DFT results

Calculations on Al substituting for Mo (site 1 of 2) in δ-MoN [P63mc] (1 in 16) with r2SCAN (remark: doubtful: a reported test of magnetic order or of stability may not show what is said of it) yield an energy of substitution of 0.1 eV.
With LDA, we obtain for a titanium dopant on a manganese site in Cu2Sb-type MnAlGe (substitution level 1/8) (remark: doubtful: it includes the strain energy of another functional's geometry) an energy of substitution of -0.4 eV.
With HSE06, we obtain for Cu substituting for Pd in SrPd4In [F-43m] (1 in 16) an energy of substitution of 0.2 eV.
With PET-OMat-S (machine-learned potential), we obtain for Ba substituting for Sr (site 2 of 2) in Sr3Ti2RuO9 [P-3m1] (1 in 6) an energy of substitution of 0.4 eV.